| compound | symmetry | case | functional | remark | result | measured |
|---|---|---|---|---|---|---|
| half-Heusler AuMnSb | - | at the lattice parameters of MnPtSb | DFT-PBEsol | without LO-TO splitting | top optical phonon 182 cm⁻¹ | - |
| TiHf₂S₆ | - | 2D sheet, biaxial strain ε_∥ = +1.5% | DFT-HSE06 | - | electron affinity 5.25 eV | - |
| ordered Ga₀.₅Al₀.₅As₀.₅Sb₀.₅ | R3m | - | DFT-PBEsol | - | lattice constant a 4.169 Å; lattice constant c 20.48 Å; density 4.742 g/cm³; mean distance to the nearest neighbour 2.507 Å | - |
| CaGa2 | I41/amd | - | DFT-r2SCAN | doubtful: it includes the strain energy of another functional's geometry | energy relative to the R-3m structure -137.3 meV/atom | - |
| BaMgSeTe | R3m | - | DFT-PBE | without LO-TO splitting | top optical phonon 209 cm⁻¹ | - |
| WS₂ | - | 2D sheet, uniaxially strained by +1% along a shortest lattice vector, transverse dimensions unchanged | DFT-r2SCAN | - | mean distance to the nearest neighbour 2.408 Å; height between the outermost atoms 3.107 Å; shortest distance from W to its first shell of neighbours 2.408 Å; longest distance from W to its first shell of neighbours 2.415 Å | - |
| AlBiPAs | P3m1 | at the lattice parameters of InAlPAs | TPSS | - | density of states within about 0.2 eV of the Fermi level 0.252 states/eV per atom; mean Fermi velocity 5.655 10⁵ m/s | - |
| Ag3AuIn4N4I4 | C2 | +2.4% uniaxial strain along [010] | DFT-PBEsol | - | energy relative to the unstrained cell 2.004 meV/atom; uniaxial stress, positive in tension 1.109 GPa | - |
| Sr2GeMnO6 | P-3m1 | at 4.5 GPa | PBEsol0 | not the ground state | largest spin moment on one atom 2.584 μB | - |
| wurtzite CdTe | P63mc | started as Cmc21 | DFT-r2SCAN | - | shear modulus (Hill average) 13.57 GPa; Young's modulus (Hill average) 36.63 GPa; elastic constant C11 59.23 GPa; elastic constant C12 33.32 GPa; elastic constant C13 27.14 GPa | CdTe (F-43m): shear modulus 14.2 GPa; CdTe (cubic, F-43m): Young's modulus 36.52 GPa |
| ordered Si₀.₅Sn₀.₅ | Fm-3m | - | DFT-PBEsol | - | volume 21.7 Å³ per atom | - |
| ordered ZnSn₀.₅Ge₀.₅O₃ | R3 | (0001) plane strained biaxially by +1% | DFT-PBE | - | lattice constant a 5.267 Å; lattice constant c 13.99 Å; density 6.197 g/cm³; mean distance to the nearest neighbour 1.980 Å; shortest distance from Zn to its first shell of neighbours 2.015 Å; longest distance from Zn to its first shell of neighbours 2.290 Å | - |
| V₃HgO₇ | R-3 | - | PBE+U | - | lattice constant a 7.879 Å; lattice constant c 16.71 Å | - |
| Y₄AsO₄Cl | P2/m | under uniaxial strain of +1% in the [010] direction, other dimensions fixed | DFT-r2SCAN | - | calculated band gap 1.31 eV | - |
| MoCrB₄ | P-6m2 | - | TPSS | doubtful: it includes the strain energy of another functional's geometry | energy of formation -0.42 eV per atom | - |
| CdCo2O3 | C2/m | - | PBEsol+U | - | net moment 0.00 μB per atom | - |